DFT results

the fourth intermediate in the aqueous cleavage of the Si-N bond of Si(NH2)(OH)2-NH2 (a cluster model of silicon nitride) by OH⁻ (3 further explicit waters, etchant at 1 mol/L, associative path; at this point: adduct) was studied in B3LYP-D4/C-PCM, where its length of the Si–N bond to the leaving group equals 2.041 angstrom.
the rearranged hydroxylated (OH-terminated) hexagonal La2O3(0001) surface at an adsorbed HF coverage of 5.0 nm⁻² (periodic surface cell, 1.20 nm² in area) was studied in r2SCAN+rVV10 (remark: a rebuilt layer, which a real surface needn't reach; from a provisional projection), where its pre-modification mean ICOHP of the back bonds to O that survive, at surface La that becomes bonded to 1 added F equals -3.18 eV and its mean ICOHP of the intact La–O back bonds after modification, for surface La bonded to 1 added F equals -2.80 eV.